DFT results

We ran LDA on strontium calcium gallium phosphide (SrCa5Ga4P8) (C2) (remark: doubtful: it includes the strain energy of another functional's geometry) and found that its formation enthalpy is -0.90 eV per atom.